amorphous Sm0.9Ti0.1O1.55 on Si by r2SCAN with hybrid band edges (remark: a learned potential made the glass; this method failed its lab check; 4f levels left out) => CBO (Sm0.9Ti0.1O1.55 minus Si) 1.658 eV, VBO (barrier for holes from Si into Sm0.9Ti0.1O1.55) 2.634 eV